* gaseous TiEt4⁺, doublet, rearranged, cation of: tetraethyltitanium: ωB97X-D3(BJ) shortest d(Ti–C) 2.023 Å